{"formula": "interstitial chlorine segregated at the HfSi2(010)/Si(001) interface", "case": "2D concentration of 1.69×10¹⁴ atoms per cm²", "xc": "HSE", "remark": "another sort of site lies lower; a lone dopant may differ; an idealized interface; the same calculation in r2SCAN failed its lab check", "shift of the electron barrier (doped less clean) [eV]": 0.14}
{"formula": "Fd-3m TiW(100) [bcc (100)] on P-6m2 TaN(10-10)", "xc": "r²SCAN+rVV10", "work of separation [J/m²]": 3.37, "shortest distance across [Å]": 1.92, "contact potential [eV]": -1.70}
{"formula": "hexagonal BN (0001) deposited on rhombohedral Te4O9 (0001)", "xc": "r²SCAN+rVV10", "work of separation [J/m²]": 0.33, "shortest distance across [Å]": 3.04, "interface dipole [eV]": -0.16}
{"formula": "hexagonal YGa2 (11-20) on an orthorhombic V2MoO8 (010) substrate", "xc": "r²SCAN+rVV10 with HSE06 band edges", "remark": "this method failed a lab check: a barrier's change between two metals on one substrate", "electron barrier [eV]": -0.02, "hole barrier [eV]": 1.97}